Simulation summary

[hybrid DFT (HSE06)] In2(BF4)F [P-1]: calculated band-gap energy = 2.5 eV
[DFT (PBEsol)] Cu2SbSe4 [I-42m]: calculated band-gap energy = 0.0 eV
[hybrid DFT (HSE06)] Cs2S2O6 [P63mc]: calculated band-gap energy = 7.0 eV
[GW (G0W0@r²SCAN)] Ca6ZrO8 [Fm-3m], start: r²SCAN: calculated band-gap energy = 6.8 eV